Crystal	System	Method	Remark	Result
the reaction Ni(tmeda)Cl2* + Si* → Ni(tmeda)Cl* + SiCl* on Ni-terminated δ-Ni2Si(100) (axes b < a < c)	tmeda: tetramethylethylenediamine	harmonic transition-state theory on RPBE//rev-vdW-DF2	the surface itself rearranges	log10 of the forward rate constant in s⁻¹ (200 °C, per site at unit coverages) 2.8; log10 of the forward rate constant in s⁻¹ (300 °C, per site at unit coverages) 4.7; log10 of the forward rate constant in s⁻¹ (400 °C, per site at unit coverages) 6.0; log10 of the backward rate constant in s⁻¹ (300 °C, per site at unit coverages) -4.9
elementary step SiBrCl2* + * → SiBrCl* + Cl* on C54-TiSi2(111) with Si termination	-	harmonic transition-state theory on RPBE//rev-vdW-DF2	-	log10 of the forward rate constant in s⁻¹ (200 °C) 11.2; log10 of the forward rate constant in s⁻¹ (300 °C) 11.4; log10 of the forward rate constant in s⁻¹ (400 °C) 11.6; log10 of the backward rate constant in s⁻¹ (300 °C, per site at unit coverages) 11.9
reaction Ru(tmm)* → Ru(CH2C(CH)CH2)* + H* on Ru/Si-terminated CsCl-type RuSi(110)	tmm: trimethylenemethane	harmonic transition-state theory on r2SCAN+rVV10//rev-vdW-DF2	the same calculation in rev-vdW-DF2 missed its lab check on barriers	log10 of the forward rate constant in s⁻¹ (200 °C) 2.3; log10 of the forward rate constant in s⁻¹ (300 °C) 4.1; log10 of the forward rate constant in s⁻¹ (400 °C) 5.4; log10 of the backward rate constant in s⁻¹ (300 °C, per site at unit coverages) 5.7
Langmuir–Hinshelwood step H2O* + Br* → HBr* + OH* on the (110) surface of Mo precovered with 6.2 Br per nm²	1.12 nm² cell	harmonic transition-state theory on rev-vdW-DF2	this method missed its lab check on clean surfaces' barriers; the barrier may be too high, as the path starts above the reactants' lowest state; the saddle is mainly another motion than the bond's breaking	log10 of the forward rate constant in s⁻¹ (200 °C, per site at unit coverages) -5.1; log10 of the forward rate constant in s⁻¹ (300 °C, per site at unit coverages) -2.2; log10 of the forward rate constant in s⁻¹ (400 °C, per site at unit coverages) -0.2; log10 of the backward rate constant in s⁻¹ (300 °C, per site at unit coverages) 6.4
CH3N(CH)CH2(a) → CH3NCH(a) + CH2(a), IrAl(110), Al/Ir termination	-	harmonic transition-state theory on rev-vdW-DF2	this method missed its lab check on barriers	log10 of the forward rate constant in s⁻¹ (200 °C) 1.4; log10 of the forward rate constant in s⁻¹ (300 °C) 3.4; log10 of the forward rate constant in s⁻¹ (400 °C) 4.8; log10 of the backward rate constant in s⁻¹ (300 °C, per site at unit coverages) 5.1
the reaction Nb(CH3)2* → Nb(CH2)(CH3)* + H* on Si-terminated NbSi2(10-12)	-	harmonic transition-state theory on RPBE//rev-vdW-DF2	a bond is so stretched that an adsorbate may be little more than its pieces	log10 of the forward rate constant in s⁻¹ (200 °C) 4.3; log10 of the forward rate constant in s⁻¹ (300 °C) 5.8; log10 of the forward rate constant in s⁻¹ (400 °C) 6.8
elementary step CO2* → CO* + O* on O-covered Rh(211) with 15.0 preadsorbed O atoms per nm²	1.07 nm² cell	harmonic transition-state theory on RPBE//rev-vdW-DF2	the surface itself rearranges; the barrier may be too high, as the path starts above the reactants' lowest state; the layer rearranges into a higher form than its reference, and a lower one may exist; the search may have missed a lower arrangement of the layer	log10 of the forward rate constant in s⁻¹ (200 °C) -23.2; log10 of the forward rate constant in s⁻¹ (300 °C) -17.3; log10 of the forward rate constant in s⁻¹ (400 °C) -13.2
reaction Ru(Me-amd)* + H* → Ru* + HMe-amd* on Ru(10-11)	HMe-amd: N,N'-dimethylacetamidine, Me-amd: N,N'-dimethylacetamidinate	harmonic transition-state theory on RPBE//rev-vdW-DF2	the saddle is only one stage's, and another may be higher; DFT didn't follow the whole path	log10 of the forward rate constant in s⁻¹ (200 °C, per site at unit coverages) -4.1; log10 of the forward rate constant in s⁻¹ (300 °C, per site at unit coverages) -1.0; log10 of the forward rate constant in s⁻¹ (400 °C, per site at unit coverages) 1.1; log10 of the backward rate constant in s⁻¹ (300 °C, per site at unit coverages) -0.5
surface dissociation step CH3NH* + * → CH2NH* + H* on Co/Si-terminated CoSi2(110)	-	harmonic transition-state theory on rev-vdW-DF2	this method missed its lab check on barriers	log10 of the forward rate constant in s⁻¹ (200 °C) 3.4; log10 of the forward rate constant in s⁻¹ (300 °C) 5.0; log10 of the forward rate constant in s⁻¹ (400 °C) 6.1; log10 of the backward rate constant in s⁻¹ (300 °C, per site at unit coverages) 8.1
reaction WHCp2* → WCp2* + H* on W(110)	-	harmonic transition-state theory on r2SCAN+rVV10//rev-vdW-DF2	the same calculation in rev-vdW-DF2 missed its lab check on barriers	log10 of the forward rate constant in s⁻¹ (200 °C) 12.1; log10 of the forward rate constant in s⁻¹ (300 °C) 12.3; log10 of the forward rate constant in s⁻¹ (400 °C) 12.4; log10 of the backward rate constant in s⁻¹ (300 °C, per site at unit coverages) 9.3
H2(a) → 2 H(a), NiSi(111), Ni/Si termination	-	harmonic transition-state theory on rev-vdW-DF2	this method missed its lab check on barriers	log10 of the forward rate constant in s⁻¹ (200 °C) 7.8; log10 of the forward rate constant in s⁻¹ (300 °C) 8.0; log10 of the forward rate constant in s⁻¹ (400 °C) 8.2; log10 of the backward rate constant in s⁻¹ (300 °C, per site at unit coverages) 2.0; log10 of the reaction probability per collision from the gas (300 °C) -2.9
HCl* + O* → OH* + Cl* on the mixed aluminum–rhodium-terminated (110) surface of RhAl	-	harmonic transition-state theory on rev-vdW-DF2	this method missed its lab check on barriers; no saddle, as the path falls straight to the products	log10 of the forward rate constant in s⁻¹ (200 °C, per site at unit coverages) 12.3; log10 of the forward rate constant in s⁻¹ (300 °C, per site at unit coverages) 12.2; log10 of the forward rate constant in s⁻¹ (400 °C, per site at unit coverages) 12.1; log10 of the backward rate constant in s⁻¹ (300 °C, per site at unit coverages) 4.4
Al(CH3)3* dissociation to Al(CH3)2* and CH3* on Al–Sc-terminated Al3Sc(111) with an adlayer of 16.4 Al atoms nm⁻²	1.16 nm² cell	harmonic transition-state theory on RPBE//rev-vdW-DF2	the surface itself rearranges; an adsorbed state may be short-lived; only an estimate, as no saddle converged	log10 of the forward rate constant in s⁻¹ (200 °C) 13.0; log10 of the forward rate constant in s⁻¹ (300 °C) 13.1; log10 of the forward rate constant in s⁻¹ (400 °C) 13.1
SiHN(C(CH3)(NCH3))(CH3)* → Me-amd* + SiH* on the Ir(111) surface	Me-amd: N,N'-dimethylacetamidinate	harmonic transition-state theory on r2SCAN+rVV10//rev-vdW-DF2	the same calculation in rev-vdW-DF2 missed its lab check on barriers	log10 of the forward rate constant in s⁻¹ (200 °C) 10.6; log10 of the forward rate constant in s⁻¹ (300 °C) 11.0; log10 of the forward rate constant in s⁻¹ (400 °C) 11.4; log10 of the backward rate constant in s⁻¹ (300 °C, per site at unit coverages) 7.4
reaction of adsorbed MoNCl2 with adsorbed H to produce adsorbed MoNCl and HCl on the Mo/N-terminated (001) surface of β-Mo2N	-	harmonic transition-state theory on RPBE//rev-vdW-DF2	probably too high; no saddle, and the path may rise further	log10 of the forward rate constant in s⁻¹ (200 °C, per site at unit coverages) -9.4; log10 of the forward rate constant in s⁻¹ (300 °C, per site at unit coverages) -5.1; log10 of the forward rate constant in s⁻¹ (400 °C, per site at unit coverages) -2.1; log10 of the backward rate constant in s⁻¹ (300 °C, per site at unit coverages) 8.2
the reaction MoOCl4* → MoOCl3* + Cl* on Si-terminated tetragonal MoSi2(112) precovered with 16.9 Si per nm²	1.24 nm² cell	harmonic transition-state theory on rev-vdW-DF2	this method missed its lab check on clean surfaces' barriers; the surface itself rearranges; the layer rearranges into a lower form than its reference; the layer has a lower arrangement that the search missed; the saddle has no imaginary mode on a rigid slab; counts from the reactant's rearranged layer; the saddle is mainly another motion than the bond's breaking; may be too fast, as any rise to the separated fragments isn't counted	log10 of the forward rate constant in s⁻¹ (200 °C) 9.4; log10 of the forward rate constant in s⁻¹ (300 °C) 10.0; log10 of the forward rate constant in s⁻¹ (400 °C) 10.4